First-principles data

Sr2VO3(PO4) in Cm | r²SCAN | single-crystal elastic constant C44 39.2 GPa | single-crystal elastic constant C55 46.0 GPa | single-crystal elastic constant C66 21.8 GPa | single-crystal elastic constant C15 -15.5 GPa | single-crystal elastic constant C25 25.7 GPa | single-crystal elastic constant C35 5.0 GPa
InAl2Sb3 in Cc, no. 9, T = 300 K | r2SCAN+rVV10 | 50% thermal conductivity accumulation frequency at 100 nm grain size 56 cm-1 | 90% thermal conductivity accumulation frequency at 100 nm grain size 114 cm-1